Crystal & Symmetry & Method & Result \\
\hline
Co4 Mg1 Sc2 Zn1 & No. 38 & DFT (PBEsol) & average distance from Mg to its 12 nearest neighbors 2.701 Å \\
In1 Mg1 Pd6 & No. 65 & DFT (r2SCAN) & average distance from Mg to its 12 nearest neighbors 2.806 Å \\
AuCu4MgZn3 & Fmm2 & DFT (r2SCAN) & average distance from Mg to its 12 nearest neighbors 2.719 Å \\
Mg2AlNb6C3 & Cm & DFT (r2SCAN) & average distance from Mg to its 12 nearest neighbors 3.078 Å; average distance from Al to its 12 nearest neighbors 3.070 Å \\
Ga2 In1 Mg5 & No. 21 & DFT (PBEsol) & average distance from Mg to its 12 nearest neighbors 3.072 Å \\
MgIn2Ru3Co6C3 & C2/m & DFT (PBEsol) & average distance from Mg to its 12 nearest neighbors 2.734 Å; average distance from In to its 12 nearest neighbors 2.739 Å \\